According to HSEsol, B_{Ni}× in HfNi₂B₂ (I4/mmm) (calculated in a cell of 25 atoms) has an electronic density of states near the Fermi level (within about 0.4 eV) of 0.355 states/eV per atom.